Task: estimate the PBE result for SiGe (P-3m1).
Answer: lowest Γ-point phonon frequency excluding acoustic modes (imaginary reported as negative) 48.35 cm^-1

Experimentally, unstrained CdS (P63mc) has an electron mass of 0.2 m_e (0 K).
Task: estimate the RPBE+D3 result for zinc blende cadmium sulfide (F-43m, cubic) ((111)-plane biaxial strain: -3%).
Answer: me* 0.14 mₑ